Calculated properties

According to HSEsol, rhombohedral In2O3 has a computed largest eigenvalue gap in the neighborhood of the Fermi level of 2.626 eV and a computed occupied-unoccupied gap of 2.626 eV. When it is measured, the optical gap is 3.7 eV (corundum (α)).
At the DFT-PBEsol level, manganese on the silicon site (MnSi) in cubic SrSiO3 [#221] (1 of 8 replaced) shows a computed largest eigenvalue gap in the neighborhood of the Fermi level of 1.452 eV and a computed occupied-unoccupied gap of 1.452 eV.
According to r2SCAN+rVV10, tetragonal Al2SiS [#122] has a computed largest eigenvalue gap in the neighborhood of the Fermi level of 1.369 eV and a computed occupied-unoccupied gap of 1.369 eV.
According to DFT-HSE06, a neutral yttrium monovacancy (VY) in tetragonal BiYO2F2 [#115] (supercell size: 24 atoms) has a computed largest eigenvalue gap in the neighborhood of the Fermi level of 2.021 eV, a computed occupied-unoccupied gap of 1.485 eV, a M_tot per cell of 1 μB and a largest on-site spin moment of 0.218 μB.
At the DFT-HSE06 level, a neutral fluorine monovacancy (VF) in orthorhombic BiCuSF2 [#63] (supercell size: 30 atoms) shows a computed largest eigenvalue gap in the neighborhood of the Fermi level of 1.498 eV and a computed occupied-unoccupied gap of 0.000 eV.
At the DD-RSH-CAM level, cubic SiC2N4 [#224] shows a computed largest eigenvalue gap in the neighborhood of the Fermi level of 7.590 eV and a computed occupied-unoccupied gap of 7.590 eV.
At the GW (G₀W₀@r2SCAN) level, a neutral sulfur-on-platinum antisite defect (SPt) in cubic PtS2 [#227] (supercell size: 24 atoms) shows a computed largest eigenvalue gap in the neighborhood of the Fermi level of 1.001 eV and a computed occupied-unoccupied gap of 1.001 eV. Experiment gives undoped PtS2 (P-3m1) a band gap of 0.95 eV (layer-type structure).
At the DFT-HSE06 level, a neutral tin-on-magnesium antisite defect (SnMg) (site 1 of 2) in orthorhombic SnPbMg2Se4 [#25] (supercell size: 32 atoms) shows a computed largest eigenvalue gap in the neighborhood of the Fermi level of 0.717 eV and a computed occupied-unoccupied gap of 0.717 eV.
According to RS-DDH, cadmium on the aluminum site (CdAl) in cubic AlLiCs2Cl6 [#225] (1 of 4 replaced) (remark: doubtful: the k-mesh, or the interpolation on it, may be too coarse) has a computed largest eigenvalue gap in the neighborhood of the Fermi level of 5.360 eV.
According to mTASK, HgZnS2 [Pm] has a computed largest eigenvalue gap in the neighborhood of the Fermi level of 1.609 eV and a computed occupied-unoccupied gap of 1.609 eV.
According to mBJ, arsenic on the tin site (AsSn) (2-fold site) in orthorhombic Sn2CaO4 [#74] (doped with 25% arsenic) has a computed largest eigenvalue gap in the neighborhood of the Fermi level of 2.091 eV and a computed occupied-unoccupied gap of 2.091 eV.
At the PBEsol+D3(BJ) level, Hg substituting for B in BN [F-43m] (1 in 27) shows a computed largest eigenvalue gap in the neighborhood of the Fermi level of 3.195 eV and a computed occupied-unoccupied gap of 0.000 eV. In experiments on undoped BN (zincblende, F-43m), the band gap is 6.4 eV (300 K).
At the LAK level, Cd3Zn2Se4Te [R3m] shows a computed largest eigenvalue gap in the neighborhood of the Fermi level of 0.543 eV and a computed occupied-unoccupied gap of 0.543 eV.
At the r2SCAN-L level, triclinic Sn2Ge2SSe7 [#1] shows a computed largest eigenvalue gap in the neighborhood of the Fermi level of 0.316 eV and a computed occupied-unoccupied gap of 0.316 eV.
At the DFT-HSE06 level, monoclinic Zn4Cd3SSe6 [#8] shows a computed largest eigenvalue gap in the neighborhood of the Fermi level of 1.864 eV and a computed occupied-unoccupied gap of 1.864 eV.
At the DD-r2SCANH level, selenium on the gallium site (SeGa) in tetragonal Ga2S2Te [#109] (1 of 12 replaced) shows a computed largest eigenvalue gap in the neighborhood of the Fermi level of 1.576 eV, a computed occupied-unoccupied gap of 1.035 eV, a M_tot per cell of 1 μB and a largest on-site spin moment of 0.308 μB.
According to DFT-HSE06, triclinic Ni2Ca2OF11 [#1] (closely spaced impurity pair) (remark: doubtful: the cell isn't fully relaxed) has a computed largest eigenvalue gap in the neighborhood of the Fermi level of 2.824 eV, a computed occupied-unoccupied gap of 2.824 eV, a M_tot per cell of 2 μB, a largest on-site spin moment of 0.934 μB and a pair association energy (negative favors association) of 0.019 eV.
At the RS-DDH level, calcium on the barium site (CaBa) in hexagonal BaHSI [#186] (1 of 8 replaced) shows a computed largest eigenvalue gap in the neighborhood of the Fermi level of 5.684 eV and a computed occupied-unoccupied gap of 5.684 eV.
According to HISS+SOC, a 2D form of SnNaBr3 has a computed largest eigenvalue gap in the neighborhood of the Fermi level of 3.204 eV and a computed occupied-unoccupied gap of 3.204 eV.
According to LAK, platinum on the indium site (PtIn) in 3R-InAgO2 (1 of 7 replaced) has a computed largest eigenvalue gap in the neighborhood of the Fermi level of 0.906 eV and a computed occupied-unoccupied gap of 0.000 eV. As measured, undoped InAgO2 (α, delafossite, R-3m) has a band gap of 1.9 eV.
According to DFT-r2SCAN, a neutral phosphorus-on-indium antisite defect (PIn) (site 2 of 3) in orthorhombic GaIn7P8 [#42] (supercell size: 32 atoms) has a computed largest eigenvalue gap in the neighborhood of the Fermi level of 0.449 eV and a computed occupied-unoccupied gap of 0.190 eV.
According to SOGGA, monoclinic Zn7MgS5Te3 [#8] has a computed largest eigenvalue gap in the neighborhood of the Fermi level of 0.904 eV and a computed occupied-unoccupied gap of 0.904 eV.
According to DFT-HSE06, Sr2CdO3 [Immm] has a computed largest eigenvalue gap in the neighborhood of the Fermi level of 3.238 eV and a computed occupied-unoccupied gap of 3.238 eV.
At the DFT-r2SCAN level, Al substituting for Zn in PbSn2ZnS4 [P1] (1 in 4) shows a computed largest eigenvalue gap in the neighborhood of the Fermi level of 1.261 eV and a computed occupied-unoccupied gap of 0.000 eV.